DFT results

LaMg₂Ag₄ (I4/mmm), on the lattice of SrMg2Ag4 / LDA / computed energy band gap: 0.00 eV
CrB-type niobium monoboride (Cmcm), +1.6% biaxial strain in the (001) plane / AM05 / computed energy band gap: 0.00 eV [experiment: unstrained NbB (B_f, Cmcm): band gap = 0 eV (a metal, no gap)]
SrLaPd₆Au₄ (Immm) / HSE / computed energy band gap: 0.00 eV
Ba₂MgCdPt₄In₂ (C222) / HSE / computed energy band gap: 0.00 eV
zinc blende cadmium(II) sulfide (F4̄3m), +3% biaxial strain in the (111) plane, other dimensions held / HSE / computed energy band gap: 1.83 eV [experiment: unstrained CdS (sphalerite, F-43m): band gap = 2.42 eV (298 K)]
SrMn2Sb2 (I4/mmm), at 0.5 GPa / r²SCAN+rVV10 / computed energy band gap: 0.32 eV
Al₄BNSb₄ (R3m) / LDA / computed energy band gap: 0.00 eV
Sr₃ZnGa₃Si₂ (P6̄2m) / GGA-PBEsol / computed energy band gap: 0.00 eV
Cs₃RbNa₂P₂ (P3m1) / GW (G₀W₀@PBE) / computed energy band gap: 0.88 eV
Sr₂Lu₂AgAuS₆ (Amm2) / HSE / computed energy band gap: 2.71 eV
tungstenite (tungsten disulphide) (P6₃/mmc), +1.2% shear strain between [0001] and [11-20] / rev-vdW-DF2 / computed energy band gap: 0.96 eV [experiment: unstrained WS2 (P63/mmc): band gap = 1.35 eV (indirect)]
Cd₂SeTe (P4/mmm) / TASK / computed energy band gap: 0.00 eV